We ran r2SCAN+SOC on rock-salt ZrN in Fm-3m and found that its density of states N(E) averaged over approximately E$_F$ ± 0.4 eV is 0.314 states/eV per atom.
We ran vdW-DF-C09 on YScB$_4$ in Pmmm, #47 and found that its density of states N(E) averaged over approximately E$_F$ ± 0.4 eV is 0.326 states/eV per atom.